Compound, Case, Functional, Remark, Mg 2p core-level binding energy shift relative to substitutional Mg on the Cu site in charge state +1 [eV], Initial-state contribution to the Mg 2p core-level shift relative to substitutional Mg on the Cu site in charge state +1 [eV], Final-state component of the Mg 2p CLS (vs. Mg_Cu with q = +1) [eV]
cuprite copper(I) oxide, "complex of Cu-site Mg and Cu-site Na (MgCu–NaCu), charge +1, atom: Mg with 4 O at 1.96 to 2.07 Å, part of the defect", r2SCAN ΔSCF, "such values missed their lab check, which had only other elements; the frozen core may make Mg's shifts 10 to 20% too large", -0.12, -0.12, 0.00